DFT results

Calculations on a complex of Li on the Al site and Li on the Al site in w-AlN (charge -1, spin 1/2, about C1 symmetry, nucleus: Al with 4 N at 1.85 to 1.95 Å, 1.95 Å from the atom with the most spin) with HSE06 (remark: the ground state is unsure; the isotropic part lacks core polarization) yield an isotropic ²⁷Al hyperfine coupling a of -9.01 MHz and an axial ²⁷Al hyperfine coupling b (A∥ = a + 2b) of 1.94 MHz.